Task: estimate the DFT-r2SCAN result for a Ga atom (bonded to 5 O; to 4 O without the defect; 3.45 Å from the defect) at interstitial H (charge -1; as H on metal; nearest metals Zn at 1.6 Å, Ga at 1.8 Å, Ga at 2.7 Å, Ga at 2.8 Å and Ga at 2.8 Å) in amorphous Ga-Zn-O with Ga:Zn = 5:1 (remark: not checked against measurements; a learned potential made the glass; usually not the lowest form at this charge; without the cell's charged background, about 0.2 eV higher per unit of positive charge; with the core hole its sign may differ).
Answer: initial-state contribution to the Ga 1s binding energy shift from the average over Ga atoms in the defect-free film -0.24 eV and Ga 1s binding energy shift in the initial-state approximation, relative to the same atom without the defect -0.31 eV

Task: estimate the r2SCAN + T-matrix and Boltzmann transport result for an Ir dopant on a Ga site in beta-Ga2O3 (octahedral Ga position, charge q = 0, isotropic average) (remark: this method missed its lab check).
Answer: κ_L at room temperature with 1 × 10¹⁷ defects/cm³ 18.7 W m-1 K-1, 300 K lattice thermal conductivity at a defect density of 1E18 cm-3 18.7 W m-1 K-1, 300 K lattice thermal conductivity at a defect density of 1E19 cm-3 18.5 W m-1 K-1, lattice heat conductivity for 1 × 10²⁰ defects per cubic centimetre at room temperature 16.7 W m-1 K-1 and κ_L at room temperature with 1 × 10²¹ defects/cm³ 10.3 W m-1 K-1

Task: estimate the binary-encounter-Bethe (BEB) theory on G0W0 levels//ωB97X-D3(BJ) result for gaseous GaMe2(StBu) (name: (tert-butanethiolato)dimethylgallium) (remark: not checked against measurements).
Answer: electron-impact total ionization cross section (TICS) at 10 eV 0.338 Å², electron-impact total ionization cross section (TICS) at 12 eV 1.44 Å², electron-impact total ionization cross section (TICS) at 15 eV 4.21 Å², electron-impact total ionization cross section (TICS) at 20 eV 10.2 Å², electron-impact total ionization cross section (TICS) at 30 eV 18.4 Å² and electron-impact total ionization cross section (TICS) at 50 eV 24.7 Å²

Q: What does RPBE on r2SCAN geometries give for a Bi dopant on an Al site in Al3 Ti1 (space group I4/mmm) (most favorable crystallographically distinct site, rich conditions limited only by the pure elements or spontaneous vacancies, no other intermetallics or compounds included) (remark: not checked against measurements)?
A: The Bi impurity formation energy in the Ti-rich limit, referenced to bulk Bi is 0.86 eV and the Bi impurity formation energy in the Al-rich limit, referenced to bulk Bi is 1.38 eV.

Task: estimate the ωB97M-V/C-PCM//B3LYP-D4 result for the H2O2-induced oxidation in water of the Ge–Si linkage in a Ge(OH)F2–SiH3 cluster representing SiGe (3 more waters included explicitly, 1 mol dm⁻³ etchant, oxidation proceeds stepwise) (remark: this method missed its lab check; no saddle was found, so a constrained structure stands in for it).
Answer: Gibbs energy of the first transition state relative to the separated reactants (Si-O forms, Ge-Si breaks and H transfer, 25 °C) 33.0 kJ/mol

Q: What does DFT-HSE06 give for the C–La complex (C_O–La_Al) in α-Al2O3 (space group R-3c) (charge state -1, total spin 1/2, approximate point group C1)?
A: The summed spin population Σρ(Al) is 0.03 electrons, the summed spin population Σρ(C) is 0.74 electrons, the summed spin population Σρ(La) is 0.09 electrons and the summed spin population Σρ(O) is 0.14 electrons.

Task: estimate the r2SCAN+rVV10 result for the band of the symmetric Si-H stretch of SiH3 bonded to Si (one mode per cell) at the reacting site after the step SiH3CH3(g) → SiH3* + CH3* (at the two atoms of one dimer (bare Si and bare Si)) on otherwise H-covered Si(001)-2×1 (2.4 nm² cell) (remark: the product may have lower forms).
Answer: average interatomic distance in the bonds that stretch 1.487 Å and longitudinal Cartesian force constant between the bonded atoms 16.4 eV/Å²

Task: estimate the DFT-HSE06 result for single Hf adatom on a freestanding 1T-HfS2 monolayer (remark: such values missed their lab check).
Answer: (+1/+2) thermodynamic transition level above the valence band edge 1.09 eV, (+1/+2) thermodynamic transition level below the conduction band edge 1.09 eV, position of the +2/+1 defect transition level relative to E_vac -5.97 eV, (0/+1) thermodynamic transition level above the valence band edge 1.45 eV, (0/+1) thermodynamic transition level below the conduction band edge 0.73 eV and position of the +1/0 defect transition level relative to E_vac -5.60 eV

Q: What does HSE06 ΔSCF on r2SCAN+rVV10 geometries give for an O atom (bonded to C and Si, and to Zr of the surface) of intact adsorbed SiMe3(OMe) on hydroxylated monoclinic ZrO2(-111) surface (4.5 bridging OH/nm²) (0.75 nm⁻² coverage) (remark: its lab check passed, but had no case like this; a bond of the surface opens)?
A: The BE(O 1s) relative to E_vac of the surface prior to adsorption (single-line experimental calibration) is 537.50 eV and the O 1s core-level shift with respect to the substrate line is 2.87 eV.

Task: estimate the HSE06 on r2SCAN geometries result for an O atom (bonded to 4 In at 2.14 to 2.29 Å) in am-In2O3 (defect-free, melt-quenched sample 7) (remark: such values missed their lab check; a learned potential made the glass).
Answer: C_Q(¹⁷O) 3.01 MHz

Q: What does rev-vdW-DF2 give for a single Mn adatom on hydroxylated monoclinic HfO2(-111), with 2.3 terminal OH and 2.3 bridging OH per nm² (unreacted on the surface) (remark: the same calculation in r2SCAN+rVV10 missed its lab check)?
A: The atomic binding energy to the surface, referenced to the atom in vacuum (positive if bound) is 1.08 eV.

Q: What does r2SCAN ΔSCF give for an O atom (of a hydroxyl; neighbours Zn at 1.99 Å (which has 4 O), Ga at 2.01 Å (4 O), Zn at 2.25 Å (4 O); H at 0.992 Å; 0.99 Å from the defect) at interstitial H (charge +1; as a hydroxyl; nearest metals Zn at 2.4 Å, Ga at 2.4 Å, Zn at 2.6 Å, In at 2.7 Å and Ga at 3.3 Å) in amorphous In-Ga-Zn oxide (In:Ga:Zn = 1:1:4) (remark: a learned potential made the glass; includes a lasting rearrangement of the glass; without the cell's charged background, about 0.2 eV higher per unit of positive charge)?
A: The O 1s binding energy relative to the average for oxygen in the defect-free film is 1.62 eV.

Q: What does DFT-r2SCAN give for wurtzite ZnO with 8.33% Na and 8.33% Sc on the cation sublattice (zero pressure, one Zn40Na4Sc4O48 SQS) (remark: not checked against measurements)?
A: The longitudinal acoustic velocity along c (open circuit) is 6.00 km s⁻¹.

Task: estimate the r2SCAN+rVV10 result for a C atom (in C4H11HfO2; bonded to 3 H and C; one of 2 alike) of the adsorbed product of the step O-Hf(OEt)3* → O-HfH(OEt)2* + MeCH=O (earlier: Hf(OEt)4 monomer binds at O-H and loses OEt as EtOH) on OH-terminated α-cristobalite SiO2(101) bearing 4.9 single Si–OH groups per square nanometer (0.61 nm⁻² coverage) (remark: the product may have lower forms).
Answer: d_C-H 1.09 Å, length of the C–C bond 1.52 Å and vertical distance above the highest heavy atom of the adsorbate-free surface 3.7 Å

Task: estimate the r2SCAN on HSE06 geometries result for the Si–vacancy complex (Si_Ga–V_Ga) in cubic GaAs (charge 0, spin 1, about C1 symmetry, nucleus: As with 3 Ga at 2.43 to 2.46 Å, 3.66 Å from the atom with the most spin) (remark: the ground state is unsure).
Answer: N↑ − N↓ in the atom's Voronoi cell 0.085 electrons

Task: estimate the DFT-r2SCAN result for P on Ge's site next to interstitial F in zinc-blende SiGe (space group F-43m) (an ordered alloy, charge 0, C3v symmetry, local vibrational mode: the 5th highest of 5, 2-fold degenerate, in a phonon gap).
Answer: fraction of the mode's kinetic energy on a Si atom 2.34 Å from the defect's P atom (2nd largest fraction among 3 such atoms) 0.03 and mode KE fraction on one Si at 2.34 Å from defect P (3rd highest of 3 values) 0.03

Q: What does DFT-r2SCAN give for As_Ga at the P core of the perfect 60° dislocation in Ga1 P1 (space group F-43m) (Burgers vector 1/2⟨110⟩, line along ⟨110⟩, glide plane (111), core structure: glide set, with a 5/7 ring and a single period, one defect per 15.4 Å of line) (remark: not checked against measurements)?
A: The charge transition level ε(+2/0) at the dislocation core, relative to the bulk VBM is 0.75 eV, the (+2/+1) transition level above the bulk valence band maximum for the defect in bulk material is 0.43 eV and the (+1/0) transition level above the bulk valence band maximum for the defect in bulk material is 0.87 eV.

Task: estimate the DFT-HSE06 result for the Sc–F complex (Sc_Si–F_i) in 4H-SiC (4H polytype, charge -1, spin 1/2, on the quasi-cubic site of Si, about C1 symmetry, nucleus: Si with 4 C at 1.87 to 1.91 Å, 1.89 Å from the atom with the most spin) (remark: this charge is never the stable one).
Answer: N↑ − N↓ in the atom's Voronoi cell 0.000 electrons, l = 0 projected spin population in the atom's PAW sphere -0.003 electrons, atomic p spin population ρ_p (PAW sphere) -0.009 electrons and d-orbital spin population in the atom's PAW sphere 0.008 electrons

Q: What does DFT-PBEsol give for La/V co-substituted HfO2 (monoclinic, P21/c) with cation fractions of 9.38% and 9.38%, respectively (zero pressure, one Hf26La3V3O64 SQS) (remark: not checked against measurements; the polar phase is strongly distorted)?
A: The ΔE relative to the polar Pca2_1 phase is -2.1 meV per formula unit.

Task: estimate the DFT-r2SCAN result for an O atom (of a hydroxyl; neighbours Ga at 1.91 Å (which has 5 O), Zn at 1.93 Å (4 O); H at 0.984 Å; 0.98 Å from the defect) at interstitial H (charge +1; as a hydroxyl; nearest metals Ga at 2.4 Å, Ga at 2.5 Å, Zn at 2.5 Å, Ga at 2.6 Å and Ga at 3.4 Å) in amorphous Ga-Zn-O with Ga:Zn = 2:1 (remark: such values missed their lab check; a learned potential made the glass; includes a lasting rearrangement of the glass).
Answer: C_Q(¹⁷O) -5.59 MHz and electric-field-gradient (EFG) asymmetry η 0.74

Q: What does DFT-HSE06 give for a Tc dopant on a Ge site in rutile GeO2 (charge 0, spin 3/2, about D2h symmetry)?
A: The summed spin population Σρ(Ge) is 0.05 electrons, the summed spin population Σρ(O) is 0.57 electrons and the summed spin population Σρ(Tc) is 2.38 electrons.

Q: What does r2SCAN with HSE06 band edges give for a La dopant on a Ba site in rhombohedral BaTiO3 (growth conditions chosen to minimise the dopant's formation energy, chemical potentials of -2.68 eV (La) and -1.67 eV (Ba) referenced to the elements) (remark: not checked against measurements)?
A: The formation energy at the VBM for charge state +1 is -3.44 eV and the formation energy with the Fermi level at midgap is -1.46 eV.

Task: estimate the DFT-r2SCAN result for hydrogen interstitial near the heterointerface of an amorphous La2O3 film on amorphous HfO2 (depth of 1.2 Å in amorphous La2O3 from interface 1, 1 O neighbor(s) in charge state +1, 3 La neighbor(s) in charge state -1, E_F = E_VBM of a-La2O3, referenced to molecular H2) (remark: one site in one model; includes a wider rearrangement of the stack; the H stays a proton, with its electrons on the stack's own atoms; not converged with the cell's size; not checked against measurements).
Answer: E_form(q = 0) 0.96 eV

Task: estimate the optB88-vdW//rev-vdW-DF2 result for the reaction HfCl4(g) + SiCl4(g) + 4 H2(g) → HfSi(s) + 8 HCl(g) (remark: this method missed its lab check, putting depositions too far uphill).
Answer: ZPE-uncorrected reaction energy (electronic energies only) 7.45 eV, reaction free energy at 200 °C with each gas at 1 bar 6.03 eV, reaction free energy at 300 °C with each gas at 1 bar 5.72 eV and reaction free energy at 400 °C with each gas at 1 bar 5.42 eV

Q: What does DD-r2SCAN give for the Be–Be complex (Be_Al–Be_Al) in cubic AlAs (most stable geometry for each charge state) (remark: the pair may not be bound; not checked against measurements)?
A: The (-2/-1) thermodynamic transition level above the valence band edge is 0.54 eV, the dε(-1/-2)/dP, referenced to the VBM is -5 meV/GPa and the rate of change with pressure of E_C − E_T for the (-1/-2) level is -13 meV/GPa.

Task: estimate the DD-PBE0 on HSE06 geometries result for the Zr–vacancy complex (Zr_Al–V_N) in wurtzite AlN (charge 0, spin 1, about Cs symmetry, nucleus: Al with 4 N at 1.87 to 1.90 Å, 5.31 Å from the atom with the most spin, mean of 2 alike).
Answer: aluminum-27 nuclear quadrupole coupling eQV_zz/h 1.88 MHz and N↑ − N↓ in the atom's Voronoi cell 0.007 electrons

Task: estimate the r2SCAN with HSE06 band edges result for a Fe interstitial in ferroelectric LiNbO3 (remark: a lower state may be missing; less sure for a partly filled d or f shell; the host's gap is unsure; the guest may have taken a host atom's site).
Answer: (+3/+5) thermodynamic transition level above the valence band edge 1.50 eV, (+3/+5) thermodynamic transition level below the conduction band edge 3.53 eV, (+2/+3) thermodynamic transition level above the valence band edge 3.29 eV, (+2/+3) thermodynamic transition level below the conduction band edge 1.74 eV, (+1/+2) thermodynamic transition level above the valence band edge 4.16 eV and (+1/+2) thermodynamic transition level below the conduction band edge 0.87 eV

Q: What does DFT-HSE06 give for the Fe–Be complex (Fe_Ga–Be_i) in wurtzite GaN (charge +1, spin 2, about Cs symmetry, nucleus: Ga with 4 N at 1.92 to 1.96 Å, 3.15 Å from the atom with the most spin, mean of 2 alike) (remark: the isotropic part lacks core polarization)?
A: The smallest-magnitude principal value of the ⁶⁹Ga hyperfine tensor is 9.78 MHz, the gallium-69 hyperfine parameter along the principal axis of second-strongest coupling is 10.4 MHz and the ⁶⁹Ga A-tensor eigenvalue of largest magnitude is 13.5 MHz.

Q: What does DFT-r2SCAN give for an O atom (bonded to 1 In and 3 Ga; 2.39 Å from the defect) at an O vacancy (charge 0; the missing O was bonded to 1 In and 2 Ga; nearest metals In at 1.4 Å, Ga at 1.5 Å, Ga at 2.5 Å, In at 3.4 Å and Ga at 3.6 Å) in amorphous In-Ga-O with In:Ga = 1:5 (remark: not checked against measurements; a learned potential made the glass; with the core hole its sign may differ)?
A: The initial-state contribution to the O 1s binding energy shift from the average over O atoms in the defect-free film is 0.48 eV and the O 1s binding energy shift in the initial-state approximation, relative to the same atom without the defect is 0.25 eV.

Task: estimate the r2SCAN on r2SCAN+rVV10 geometries result for a free-standing (112) film of 8 cation layers cut from tetragonal (P42/nmc) Hf0.5Zr0.5O2 (indexed on a 3.6 × 3.6 × 5.2 Å cell, Hf and Zr in alternate planes, with 2 H2O taken up on each face per 37 Å² cell) (remark: the same calculation in r2SCAN+rVV10 missed its lab check; it may have no barrier to the lower form; only metastable).
Answer: surface energy per unit area (mean of both faces, relative to the crystal and free H2O at 0 K) 0.16 J/m2

Q: What does DFT-PBEsol give for W (space group Pm-3n) (A15 phase, under uniaxial tensile stress along [111])?
A: The true stress in tension at 1% strain is 2.73 GPa, the true stress in tension at 2.5% strain is 6.69 GPa, the true stress in tension at 5% strain is 12.8 GPa, the true stress in tension at 7.5% strain is 18.3 GPa, the true stress in tension at 10% strain is 22.9 GPa and the true stress in tension at 12.5% strain is 26.7 GPa.

Q: What does r2SCAN+rVV10 give for polar orthorhombic (Pca21) HfO2 with Ca on 6.25% of the cation sites and compensating vacancies on 3.12% of the O sites ((111) film at -2% biaxial strain, one quasi-random Hf30Ca2O62 cell, uniform polarization reversal through the tetragonal structure) (remark: not checked against measurements; the tetragonal structure is distorted)?
A: The polarisation switching barrier is 57.8 meV per formula unit, the relative energy of the reversed state (initial state = 0, dopants not redistributed) is 50.5 meV per formula unit, the P_s along c (ΔP/2) is 47.5 μC cm⁻² and the spontaneous polarisation normal to the film surface, P_s,⊥ is 28.2 μC cm⁻².